Calculated properties

Within PBEsol, polar orthorhombic (Pca21) ZrO2 with Ca on 3.12% of the cation sites and compensating vacancies on 1.56% of the O sites ((111) film at -3% biaxial strain, one quasi-random Zr31CaO63 cell, uniform polarization reversal with oxygen crossing the cation planes, through Pbcm) (remark: not checked against measurements) is found to have a transition-state energy for polarization switching, relative to the initial polar state of 112.5 meV per formula unit, a relative energy of the reversed state (initial state = 0, dopants not redistributed) of 0.8 meV per formula unit and a ferroelectric polarization Ps along c, half of the total reversal 2P_s of 64.5 μC/cm².

Within ωB97M-V/SMD//B3LYP-D4 with no outer waters, the aqueous [In(S2O3)(H2O)5]⁺ ion (octahedral, singlet, ligand bound by 1 S; ligand, in any protonation state: thiosulfate) is found to have a HOMO eigenvalue of -9.489 eV, a lowest virtual orbital energy εL (possibly a diffuse state) of -0.062 eV, a continuum solvation energy of -591.8 kJ mol⁻¹ and a dipole moment in the center-of-mass frame of 32.49 D.

Within rev-vdW-DF2, the surface reaction MoO2Br2_ads → MoOBr2_ads + O_ads on Mo(110) with 8.0 × 10¹⁴ cm⁻² of preadsorbed O (surface cell area 1.12 nm²) (remark: this method missed its lab check on clean surfaces' barriers; the layer rearranges into a higher form than its reference, and a lower one may exist; it may split as it lands; the barrier may be far too high, as the path may not begin at the reactant's lowest pose; the saddle has no imaginary mode on a rigid slab) is found to have an activation barrier relative to the adsorbed reactant of 0.50 eV.

gaseous SnI3 (name: tin triiodide) was studied in ωB97M-V//ωB97X-D3(BJ) (remark: not checked against measurements), where its IE_v equals 8.31 eV, its adiabatic ionisation energy equals 7.74 eV and its adiabatic electron affinity EA_ad equals 3.91 eV.

The V_C–F complex in cubic tantalum(IV) carbide (Fm-3m) (F with 6 Ta and 12 C neighbors, incl. vacancy formation, μ_F from HF with H2 released, μ_C from pure C) was studied in r2SCAN+rVV10 on rescaled r2SCAN geometries (remark: not checked against measurements), where its solution energy E_sol excluding zero-point energy equals 1.12 eV and its dissolution energy with r2SCAN zero-point correction equals 1.04 eV.

w-Al0.67Sc0.33N:Lu with Lu at 2.08% of cation sites (zero stress, one Al31Sc16LuN48 SQS supercell, coherent switching path through the planar layered-hexagonal structure) was studied in PBEsol (remark: not checked against measurements), where its transition-state energy for polarization switching, relative to the initial polar state equals 52.5 meV per formula unit, its relative energy of the reversed state (initial state = 0, dopants not redistributed) equals 2.8 meV per formula unit and its ferroelectric polarization Ps along c, half of the total reversal 2P_s equals 106.6 μC/cm².

the gas-phase dissociation Se(iPr) → Se + iPr was studied in CCSD(T)//ωB97X-D3(BJ) (remark: not checked against measurements), where its bond dissociation energy at 0 K equals 2.53 eV.

Within HSE06 ΔSCF, an In atom (bonded to 6 O at 2.11 to 2.32 Å; 7.1 Å into the amorphous InGaZn4O7 from the interface) in a stack of bilayer of a-HfO2 on top of a-InGaZn4O7 (remark: atoms' shifts narrowly missed their lab check; one small model of the interface) is found to have an EB − ⟨EB⟩ for In 3d (average taken inside the amorphous InGaZn4O7) of -0.13 eV.

Within transition-state theory on optB88-vdW//r2SCAN+rVV10, aniline adsorbed on β-Si3N4(0001) terminated with 6.0 Cl/nm² and 6.0 NH/nm² (cell footprint 1.50 nm², gas pressure set to 10 Pa) (remark: not checked against measurements) is found to have a log10 of the equilibrium fractional coverage by the intact molecule at 250 °C, ignoring reactions of -8.2.

the surface reaction NbF5(ads) + SiH3(ads) → NbF4(ads) + SiH3F(ads) on Si-terminated NbSi2(10-12) was studied in RPBE//rev-vdW-DF2 (remark: the saddle is only one stage's, and another may be higher; a lower path, on which other bonds change too, may exist; DFT didn't follow the whole path), where its energy barrier measured from the isolated adsorbed reactants equals 0.78 eV.

OH_S in free-standing monolayer 1T-PtS2 was studied in HSE06 (remark: a hybrid suits the metal reservoir poorly; not checked against measurements), where its formation energy when neutral (from O2 gas, H2 gas and α-S) equals -0.35 eV.

Within transition-state theory on HSE06-D3(BJ)//r2SCAN+rVV10, the reaction Ru(EtCp)* + H2 → RuH* + EtCpH on methylated amorphous SiO2 (a model of SiOCH), with 2.8 Si-CH3 and 1.4 OH per nm², carrying the product of O-H* + Ru(EtCp)(dmpd) → O-Ru(EtCp)* + Hdmpd (cell footprint 1.45 nm², gas pressure set to 10 Pa) (remark: not checked against measurements; a structure isn't fully relaxed; from a constrained structure, not a true saddle; one patch of a glass that a learned potential made; the precursor's own reaction is doubtful; the slab may have a lower form; with estimated vibrations) is found to have a common logarithm of the net per-site reaction rate in s⁻¹ at 150 °C, competition from other reactions ignored of -36.6, a common logarithm of the net per-site reaction rate in s⁻¹ at 250 °C, competition from other reactions ignored of -28.1, a common logarithm of the net per-site reaction rate in s⁻¹ at 350 °C, competition from other reactions ignored of -22.4 and a common logarithm of the net per-site reaction rate in s⁻¹ at 450 °C, competition from other reactions ignored of -18.3.

the reaction Ru(dmpd)2(g) + 28 H2O(g) → Ru(s) + 14 CO2(g) + 39 H2(g) (dmpd: 2,4-dimethylpentadienyl) was studied in rev-vdW-DF2 (remark: this method missed its lab check, putting depositions too far uphill), where its reaction energy without zero-point or thermal corrections equals 13.73 eV, its reaction Gibbs energy at 200 °C with all gaseous species at partial pressures of 1 bar equals -5.64 eV, its reaction Gibbs energy at 300 °C with all gaseous species at partial pressures of 1 bar equals -8.24 eV and its reaction Gibbs energy at 400 °C with all gaseous species at partial pressures of 1 bar equals -10.93 eV.

Within r2SCAN on rescaled PBEsol geometries, a free-standing 0.49 nm thick (110) film of Co (Fm-3m) (4 atomic layers, 300 K, current along [001]) (remark: not checked against measurements) is found to have a ballistic-limit G/W of 8.70 G₀/nm, a ballistic conductance normalised to cross-sectional area of 1.36 ×10¹⁵ S/m², a per-area ballistic conductance ratio (G/A)/(G/A)_bulk of 1.08, a σ/σ_bulk in the constant relaxation time approximation with τ = τ_bulk of 0.877 and a majority-spin ballistic conductance fraction G_maj/(G_maj + G_min) of 40 %.

Au on Si's site next to interstitial F in diamond cubic Si (Fd-3m) (charge -1, C1 but nearly Cs symmetry, local vibrational mode: the only one, mainly a stretch of Si-F) was studied in PBEsol at r2SCAN's lattice, where its harmonic frequency calculated in the 64-atom host supercell with one k-point equals 738 cm^-1.

w-Al0.75Sc0.25N:Y with Y at 8.33% of cation sites ((0001) layer under equibiaxial strain of -3%, one Al32Sc12Y4N48 special quasi-random cell, domain-wall-free polarity inversion through the h-BN-like layered structure) was studied in PBEsol (remark: not checked against measurements), where its transition-state energy for polarization switching, relative to the initial polar state equals 452.8 meV per formula unit and its relative energy of the reversed state (initial state = 0, dopants not redistributed) equals 12.4 meV per formula unit.

Within CCSD(T)//ωB97X-D3(BJ), the gas-phase ion-pair formation e⁻ + CF2I → CFI⁺ + F⁻ + e⁻ (remark: not checked against measurements) is found to have a thermodynamic threshold (T = 0 K) of 10.02 eV.

Glide on (110) with slip vector 1/2[1-11] in cubic ZnCu (Pm-3m) was studied in RPBE on r2SCAN geometries (remark: not checked against measurements), where its unstable SFE with out-of-plane relaxation only equals 343 mJ/m² and its γ-surface energy at the full slip vector, atoms relaxed only perpendicular to the slip plane equals 83.9 mJ/m².

Within r2SCAN+rVV10, a single copper adatom on the (111) surface of TiN with a full monolayer of oxygen where the next nitrogen layer would be (remark: an idealized termination) is found to have a closest O separation at the diffusion saddle point (lowest-barrier hop) of 1.99 angstrom, an adatom z coordinate at the saddle point of the easiest hop, with the clean surface's topmost atom at z = 0 of 1.31 angstrom, a Bader charge in the transition state (TS) of the easiest hop of 0.80 e and an adatom local spin magnetic moment, magnitude, by Hirshfeld analysis at the saddle of the minimum-barrier hop of 0.00 Bohr magnetons.

Within r2SCAN+rVV10//rev-vdW-DF2, the surface reaction HCOO_ads → HCO_ads + O_ads on single-crystal Ir(211) (remark: not checked against measurements) is found to have a reaction energy with each species adsorbed separately of 0.02 eV.

gaseous Zr(NEt2)4 (name: tetrakis(diethylamido)zirconium) was studied in ωB97X-D3(BJ), where its vibrational zero-point energy equals 15.163 eV.

Within r2SCAN+rVV10, one Kr atom on free-standing graphene with a six-atom hole (one ring) whose 6 rim atoms each carry one H (in its physisorption well) is found to have a guest–midplane distance of 2.64 angstrom, an in-plane radial distance r from the defect center of 0.03 angstrom, a Kr Bader charge of 0.01 e, a shortest distance between the guest Kr and the H atoms of the sheet of 3.21 angstrom, a maximum atomic displacement Δr_max within the membrane of 0.04 angstrom and a net spin magnetic moment μs of 0.00 Bohr magnetons.

Within PBE0-D3(BJ), gaseous NbF4(OiPr) is found to have an interatomic distance between the central niobium atom and the fluorine atom of the ligand of 1.867 angstrom, an interatomic distance between the central niobium atom and the oxygen atom of the ligand of 1.802 angstrom, a central Nb atomic charge from intrinsic atomic orbitals of 2.09 e and a net atomic charge of the central niobium atom by Bader partitioning of 3.06 e.

Within harmonic transition-state theory on optB88-vdW//rev-vdW-DF2, the elementary step TiI4* + SiH3* → TiI3* + SiH3I* on Si-terminated C54-TiSi2(111) (remark: the same calculation in rev-vdW-DF2 missed its lab check on barriers; a pose with a barely broken bond is lower) is found to have a log10 of the reverse rate constant in s⁻¹ at 300 °C, per site at unit coverages of 7.0.